First-principles data

optB88-vdW//rev-vdW-DF2 predicts that the reaction TiCpCl3* → Ti(cyclo[CCHCHCHCH])Cl3* + H* on Si-terminated C54-TiSi2(111) (remark: the same calculation in rev-vdW-DF2 missed its lab check) has a transition-state energy relative to the adsorbed reactant of 1.05 eV and an ETS − E(gas-phase reactant) of 0.33 eV.

rev-vdW-DF2 gives *HCO → *CO + *H on the Co/Si-terminated CoSi2(110) facet (remark: this method missed its lab check; the saddle is mainly another motion than the bond's breaking) a transition-state energy relative to the adsorbed reactant of 0.72 eV.